## Au2Ir2Te5 (P21/m)
r2SCAN+rVV10 results
crystal density: 11.04 g/cm^3
decomposition energy ΔE_d (compound minus competing phases): 86 meV atom⁻¹
cohesive energy per atom: 4.09 eV atom⁻¹
density of states at the Fermi level: 0.28 per eV per atom

## HgAlSiSb3 (P4/nmm)
r2SCAN+rVV10 results
crystal density: 7.04 g/cm^3
decomposition energy ΔE_d (compound minus competing phases): 247 meV atom⁻¹
cohesive energy per atom: 2.78 eV atom⁻¹
density of states at the Fermi level: 0.36 per eV per atom

## TiSn2 (No. 123)
r²SCAN results
crystal density: 7.13 g/cm^3
cohesive energy per atom: 3.94 eV atom⁻¹
density of states at the Fermi level: 0.341 per eV per atom

## Al6B (No. 164)
r²SCAN results
crystal density: 2.77 g/cm^3
decomposition energy ΔE_d (compound minus competing phases): 224 meV atom⁻¹
cohesive energy per atom: 3.75 eV atom⁻¹
density of states at the Fermi level: 0.36 per eV per atom

## kotulskite (PdTe)
r2SCAN+rVV10 results
crystal density: 9.07 g/cm^3
cohesive energy per atom: 3.84 eV atom⁻¹
density of states at the Fermi level: 0.522 per eV per atom
experiment: density 9.18 g/cm³ (kotulskite, nickeline type), cohesive energy 626 kJ/mol (heats of formation)

## Co11Ni2Pd3 (Pm-3m)
r²SCAN results
crystal density: 9.46 g/cm^3
decomposition energy ΔE_d (compound minus competing phases): 138 meV atom⁻¹
cohesive energy per atom: 4.48 eV atom⁻¹
density of states at the Fermi level: 0.77 per eV per atom

## BaY2TiO6 (No. 62)
r²SCAN results
crystal density: 5.11 g/cm^3
decomposition energy ΔE_d (compound minus competing phases): 81 meV atom⁻¹
cohesive energy per atom: 6.76 eV atom⁻¹

## Mg6Sc7Ti5S24 (P-3m1)
r²SCAN results
crystal density: 2.79 g/cm^3
decomposition energy ΔE_d (compound minus competing phases): 30 meV atom⁻¹
cohesive energy per atom: 5.02 eV atom⁻¹
density of states at the Fermi level: 0.19 per eV per atom

## MoMn3Si2C2 (No. 156)
r²SCAN results
crystal density: 6.34 g/cm^3
decomposition energy ΔE_d (compound minus competing phases): 189 meV atom⁻¹
cohesive energy per atom: 5.08 eV atom⁻¹
density of states at the Fermi level: 0.38 per eV per atom

## NbAsS5 (No. 1)
r2SCAN+rVV10 results
crystal density: 3.49 g/cm^3
decomposition energy ΔE_d (compound minus competing phases): 47 meV atom⁻¹
cohesive energy per atom: 4.17 eV atom⁻¹

## RbNaZn2Se3 (Pccn), no spin
r²SCAN results
crystal density: 4.33 g/cm^3
cohesive energy per atom: 2.84 eV atom⁻¹

## TaC2O6 (No. 2)
r2SCAN+rVV10 results
crystal density: 4.32 g/cm^3
decomposition energy ΔE_d (compound minus competing phases): 59 meV atom⁻¹
cohesive energy per atom: 6.50 eV atom⁻¹